DFT results

formula & space group & system & method & DOS within ~0.2 eV of E$_{F}$ [states/eV per atom] \\
\hline
Al$_{2}$CaSi$_{2}$ & - & thin film exposing the (11$\bar{2}$0) face, ~8 Å thick, outermost Ca replaced by Y & optB88-vdW & 0.501 \\
HfWVC3 & P3m1 & (11-20) surface, 4.7 Å film & GGA-PBE & 0.552 \\